DFT results

PET-OMat-S (machine-learned potential) predicts that Ge2 P6 Si1 Zn3 (C2) has a lowest optical phonon at the zone centre (negative if imaginary) of 100.2 cm⁻¹.

PET-OMAD-S (machine-learned potential) predicts that Nb1 Ru2 Ta2 W1 (Cmmm) (+3% uniaxial strain along [001], other dimensions held) has a lowest optical phonon at the zone centre (negative if imaginary) of 97.62 cm⁻¹.

DFT-HSE06 predicts that As1 Cd4 Cs2 K2 P3 (Cm) (at 2 GPa) has a lowest optical phonon at the zone centre (negative if imaginary) of 46.45 cm⁻¹.

DFT-PBEsol gives CsLuO2 (R-3m) a lowest optical phonon at the zone centre (negative if imaginary) of 50.02 cm⁻¹, a mean electronic relative permittivity of 4.304, a mean lattice thermal conductivity at 300 K of 6.153 W/(m K), a lattice thermal conductivity across the c axis at 300 K of 7.263 W/(m K), a lattice thermal conductivity along the c axis at 300 K of 3.933 W/(m K) and a mean lattice thermal conductivity at 300 K with a single isotope of each element of 6.154 W/(m K).

DFT-r2SCAN gives Ag2 Ba1 Nb1 S4 (I222) a lowest optical phonon at the zone centre (negative if imaginary) of 11.44 cm⁻¹.

DFT-PBEsol gives Ag1 Ni1 Sc2 (P4/mmm) a lowest optical phonon at the zone centre (negative if imaginary) of 105.8 cm⁻¹.

PET-OMat-S (machine-learned potential) gives Be2ZnAs2 (P3m1) a lowest optical phonon at the zone centre (negative if imaginary) of 37.11 cm⁻¹.

DFT (LDA) predicts that Hg3 Se2 Te2 Zn1 (Cmm2) has a lowest optical phonon at the zone centre (negative if imaginary) of 19.51 cm⁻¹.